Calculated properties

DFT-r2SCAN gives a Zn atom (bonded to 4 O at 1.96 to 2.08 Å) (the higher in coupling of 2 such) in amorphous indium zinc oxide with an atomic In:Zn ratio of 1:3 (quenched, defect-free, sample ID 5) (remark: such values missed their lab check; a learned potential made the glass) a C_Q (e²qQ/h) of ⁶⁷Zn of 21.0 MHz and an electric-field-gradient (EFG) asymmetry η of 0.51.

DFT-r2SCAN predicts that nitrogen on the oxygen site near the interface of a-Al2O3 on a-InGaZn4O7 (2.2 Å into the amorphous InGaZn4O7 from interface 1, at a site bonded to 4 Zn, Fermi level at the VBM of amorphous InGaZn4O7, against N2 molecules and O2 molecules) (remark: one site in one model; includes a wider rearrangement of the stack; not checked against measurements) has an E_f (q = +5) of 2.69 eV and an E_f (q = +4) of 2.95 eV.

r2SCAN on r2SCAN+rVV10 geometries predicts that a Cl atom (bonded to Si, and to Si of the surface) of intact adsorbed SiMe3Cl on buckled-dimer Si0.5Ge0.5(100)p(2×2) surface without adsorbates (at a coverage of 0.82/nm²) (remark: one random arrangement of the alloy; at best metastable, as a reacted form is lower) has a Cl Bader charge (ground state) of -0.76 e, a Bader charge of Cl with the core hole (hole charge included) of -0.08 e and a screening electrons gained by the adsorbate with the core hole (Bader count, which overstates charge transfer) of 0.19.

r2SCAN+rVV10 predicts that a Si3≡Si• dangling bond near the Al2O3/Si(001) interface (0.5 Å into the Si from interface 2, the lower (001) face of Si against Al2O3, total charge 0, reaction: among the atoms of Si• + HCl, a step that breaks O-H) (remark: one path at one site in one model; the start was held apart, and is no minimum; the start differs between HSE06 and r2SCAN; not checked against measurements) has an energy change from the isolated neutral dangling bond and gaseous HCl to the initial state of -0.21 eV.

HSE06 on r2SCAN geometries gives an O atom (bonded to 3 In and 1 Ga at 2.10 to 2.18 Å) in amorphous In-Ga-Zn oxide (In:Ga:Zn = 3:2:1) (defect-free, quenched sample 3) (remark: such values missed their lab check; a learned potential made the glass) a ¹⁷O NMR quadrupolar coupling parameter C_Q of 1.94 MHz.

PBEsol (partly with r2SCAN force constants) + T-matrix and Boltzmann transport gives Ta replacing In (TaIn) in wurtzite InN (+2 charge state, 1 × 10²⁰ defects per cm³, excluding phonon scattering by free carriers) (remark: the same calculation in r2SCAN missed its lab check on dopants that give free carriers; from a small supercell, whose images affect the defect strongly; the host's gap nearly or wholly closes in this functional) a mean phonon-defect scattering rate at 0.5 THz (mass perturbation only) of 0.0074 ns⁻¹, a mean phonon-defect scattering rate at 1 THz (mass perturbation only) of 0.14 ns⁻¹, a mean phonon-defect scattering rate at 1.5 THz (mass perturbation only) of 0.96 ns⁻¹, a mean phonon-defect scattering rate at 2 THz (mass perturbation only) of 5.7 ns⁻¹, a mean phonon-defect scattering rate at 3 THz (mass perturbation only) of 17 ns⁻¹ and a mean phonon-defect scattering rate at 4 THz (mass perturbation only) of 12 ns⁻¹.

r2SCAN+rVV10//rev-vdW-DF2 gives the reaction CoCl2* → CoCl* + Cl* on Si-terminated CoSi2(111) precovered with 16.1 Si per nm² (1.12 nm² cell) (remark: this method puts whole depositions too far uphill; it may split as it lands) a reaction energy with each species adsorbed separately of -0.18 eV.

PBEsol on r2SCAN geometries gives an additional silver atom in an amorphous Si-rich SiN:H matrix with 13 atomic percent hydrogen (charge state 0, averaged over cells) (remark: not checked against measurements; the glass is a bond-switching model; the guest binds to a flaw of the glass in some cells; a lower path may be missing) a diffusion barrier for 10 Å of travel starting at the global-minimum site of 1.34 eV.

HSE06 ΔSCF gives an Al atom (bonded to 3 O at 1.74 to 1.82 Å and 2 Al at 2.54 to 2.84 Å; 1.5 Å from the defect's centre; 4.3 Å into the amorphous Al2O3 from the interface) at an O vacancy (charge 0; 3.7 Å into the amorphous Al2O3 from the interface) in a stack of amorphous Al2O3 on amorphous SiO2 (remark: atoms' shifts narrowly missed their lab check; one small model of the interface; the frozen core made Al's shifts 12% off in test molecules) a ΔBE(Al 2p) vs. the interior mean of defect-free amorphous Al2O3 of -1.46 eV.

DFT-r2SCAN predicts that Ni2Si (space group Pnma, no. 62) (Co2Si-type phase, lattice parameters b < a < c, shear deformation in the (010)[100] system with relaxation of the other stresses) has a bond length d of the most stretched Ni–Ni pair at a shear strain of 0% of 2.634 Å, a bond length d of the most stretched Ni–Ni pair at a shear strain of 1.4% of 2.665 Å, a bond length d of the most stretched Ni–Ni pair at a shear strain of 3.5% of 2.715 Å, a bond length d of the most stretched Ni–Ni pair at a shear strain of 7% of 2.830 Å, a bond length d of the most stretched Ni–Ni pair at a shear strain of 10.5% of 2.967 Å and a bond length d of the most stretched Ni–Ni pair at a shear strain of 11.4% of 3.015 Å.

CCSD(T)//ωB97X-D3(BJ) predicts that the gas-phase ion-pair formation e⁻ + Ti(OEt)2 → Ti(OEt)⁺ + OEt⁻ + e⁻ (remark: not checked against measurements) has a thermodynamic threshold (T = 0 K) of 9.54 eV.

PBEsol on HSE06 geometries gives the Si–Si complex (SiAl–SiAl) in theta-Al2O3 (space group C2/m, no. 12) (q = +1, S = 1/2, at the Al site with 4 O neighbors (avg. 1.77 Å) and the Al site with 4 O neighbors (avg. 1.77 Å), approximately Cs symmetry) (remark: this charge is never the stable one) a total aluminum spin population of 0.07 electrons, a total oxygen spin population of 0.43 electrons and a total silicon spin population of 0.50 electrons.

r2SCAN on HSE06 geometries gives the B–B complex (BC–BC) in 3C-SiC (3C structure, spin-1/2 center with net charge +1 and roughly Cs symmetry) (remark: probably depends on the cell's size) a total boron spin population of 0.20 electrons, a total carbon spin population of 0.68 electrons and a total silicon spin population of 0.12 electrons.

RPBE on r2SCAN geometries predicts that Fe migration by the vacancy mechanism in WC (space group P-6m2) (on C's site, paired with a vacancy of C) (remark: not checked against measurements) has a solute–vacancy binding energy (positive = attractive) of 1.55 eV.

DFT-r2SCAN predicts that Ag interstitial in a-GeSe (charge state -1, averaged over the lowest-energy site in each cell) (remark: this method missed its lab check; a learned potential made the glass) has a nearest-neighbour distance from Ag of 2.54 Å.

DFT-r2SCAN gives InAs (F-43m) with Y on 1.56% of the In sites (2.8×10²⁰ cm⁻³) (periodic array of neutral dopants, at the undoped r2SCAN+rVV10 lattice) (remark: not checked against measurements) a direction-averaged linear strain of the lattice at zero stress of 0.100 %, a ratio of linear lattice strain to dopant concentration, ε/N of 3.61 Å³ and a computed shift in band-gap energy when only the dopants' lattice strain is included of -0.017 eV.

DFT-HSE06 gives the Sn–Sn complex (SnHf–SnHf) in monoclinic HfO2 (charge +1, spin 1/2, about C1 symmetry, nucleus: O with 3 Hf at 2.04 to 2.19 Å, 2.65 Å from the atom with the most spin) a smallest-magnitude principal value of the ¹⁷O hyperfine tensor of 0.14 MHz, an intermediate-magnitude principal value of the ¹⁷O hyperfine tensor of -0.40 MHz, a largest-magnitude principal value of the ¹⁷O hyperfine tensor of -43.6 MHz and a core-polarization contribution to the ¹⁷O isotropic hyperfine coupling constant of 12.3 MHz.

harmonic transition-state theory on rev-vdW-DF2 gives the reaction AlH* → Al* + H* on Al-terminated D023-ZrAl3(110) (remark: this method missed its lab check on barriers) a log10 of the forward rate constant in s⁻¹ at 200 °C of 9.1, a log10 of the forward rate constant in s⁻¹ at 300 °C of 9.8, a log10 of the forward rate constant in s⁻¹ at 400 °C of 10.3 and a log10 kb (s⁻¹ per site, unit coverages) at 300 °C of 8.1.

ωB97X-D3(BJ) predicts that the transition state of the gas-phase protolysis MoHCl4 + H2 → MoH2Cl3 + HCl (doublet path) has a d(H–Cl) of the forming bond of 1.63 Å and a BO_Mayer(H–Cl) of the forming bond of 0.37.

PBEsol on HSE06 geometries predicts that Mn on Ga's site next to S on N's site in wurtzite GaN (space group P63mc) (charge 0, spin 5/2, about Cs symmetry, nucleus: Ga with 4 N at 1.90 to 1.96 Å, 3.22 Å from the atom with the most spin, mean of 2 alike) (remark: the isotropic part lacks core polarization) has a ⁶⁹Ga isotropic hyperfine coupling of 16.7 MHz and a b(⁶⁹Ga) (axial hf term, A∥ = a + 2b) of 0.76 MHz.

ωB97M-V//ωB97X-D3(BJ) predicts that the pre-reaction complex of the gas-phase oxidative addition Pt(CH3)2 + SiHCl3 → PtH(SiCl3)(CH3)2 (S = 0) (remark: not checked against measurements) has a relative enthalpy ΔH at 298 K (isolated reactants taken as zero) of -73.5 kJ/mol.

r2SCAN+rVV10 gives the band of the bend of OH bonded to Si (mixed with the Si-O stretch of OH bonded to Si; one mode per cell) at the reacting site before the step O-HfBr3* + H2S → O-HfBr2(SH)* + HBr (earlier: HfBr4 binds at O-H and loses Br as HBr) on alpha-cristobalite SiO2 (101) surface carrying 4.9 × 10¹⁴ single silanols/cm² (1.6 nm² per periodic cell) a band composition (share of the assigned motion) of 67 %.

DFT-PBEsol predicts that the band of the antisymmetric Si-C stretch of C bonded to four Si (mixed with the rock of SiH3 bonded to Si; rock of SiH2 bonded to C and Si; the lower in wavenumber of 2 such; one mode per cell) at the reacting site after the step Si2H6(g) → Si2H5* + H* (at the two atoms of one dimer (bare Si and bare C)) on bare Si(001) slab with the (2×1) reconstruction (2.4 nm² per periodic cell) (remark: the product may have lower forms; less sure, as it couples to atoms that were held) has a harmonic vibrational wavenumber ν̃ of 508 cm^-1.

optB88-vdW//rev-vdW-DF2 gives the elementary step hfac* + CH3OH* → H(hfac)* + CH3O* over Rh(100) (Hhfac: hexafluoroacetylacetone (enol), hfac: hexafluoroacetylacetonate) (remark: not checked against measurements) a reaction energy with each species adsorbed separately of -0.35 eV.